Task: estimate the HSE06 on r²SCAN geometries result for SnO2 (P42/mnm) with Ce on 6.25% of the Sn sites (1.7×10²¹ cm⁻³) (periodic array of neutral dopants, at the undoped r2SCAN lattice, no spin-orbit coupling) (remark: this method missed its lab check).
Answer: computed change in Eg with doping (host-like valence edge to host-like conduction edge) 0.378 eV

Task: estimate the DFT-r2SCAN result for O-doped GaN (P63mc, 2.78% of N sites substituted, 1.2×10²¹ cm⁻³) (periodic array of neutral dopants, at the undoped r2SCAN lattice, no spin-orbit coupling) (remark: the same calculation in HSE06 missed its lab check).
Answer: computed change in Eg with doping (host-like valence edge to host-like conduction edge) -0.132 eV

Q: What does LAK on r²SCAN geometries give for F-43m 3C-SiC with Bi impurities filling 6.25% of the Si sites (N_Bi = 3.0×10²¹ cm⁻³) (periodic array of neutral dopants, at the undoped r2SCAN lattice, no spin-orbit coupling) (remark: the same calculation in HSE06 missed its lab check)?
A: The computed change in Eg with doping (host-like valence edge to host-like conduction edge) is -0.050 eV.

Q: What does LAK on r²SCAN geometries give for Sb-doped Si (Fd-3m, 7.7×10²⁰ cm⁻³, 1.56 at.% substitutional Sb) (periodic array of neutral dopants, at the undoped r2SCAN lattice, no spin-orbit coupling) (remark: the same calculation in HSE06 missed its lab check)?
A: The computed change in Eg with doping (host-like valence edge to host-like conduction edge) is -0.022 eV.